[LDA] Cr3Si (Fm-3m, No. 225): lowest ω_opt(Γ) (< 0 if imaginary) = 185.2 cm⁻¹